Calculated properties

formula & symmetry & functional & shear modulus (Hill average) [GPa] & Young's modulus (Hill average) [GPa] \\
\hline
Co4GeSi3 & Pm & PET-OMat-S (machine-learned potential) & 84.90 & 219.3 \\